DFT results

rev-vdW-DF2//r2SCAN+rVV10 run on α-AlF3(01-12) with one extra AlF3 formula unit, reaction AlI* + 2 F* → AlF2I(g) at the added Al atom (originally bonded to 5 F), surface area of 1.92 nm² per cell (remark: not checked against measurements) finished: desorption energy of the etch product = 2.70 eV